| crystal | case | method | ¹⁴N isotropic hyperfine coupling constant [MHz] | ¹⁴N dipolar HFCC A_dip (A∥ = A_iso + 2A_dip) [MHz] | ¹⁴N nuclear quadrupole coupling constant [MHz] | N↑ − N↓ in the atom's Voronoi cell [electrons] |
|---|---|---|---|---|---|---|
| w-aluminium nitride | Ca_Al-Ga_Al associate, charge +1, spin 1, about C1 symmetry, nucleus: N with 3 Al at 1.91 to 1.94 Å and 1 Ca at 2.23 Å, 3.75 Å from the atom with the most spin | PBEsol on HSE06 geometries | 6.92 | 12.2 | 3.20 | 0.523 |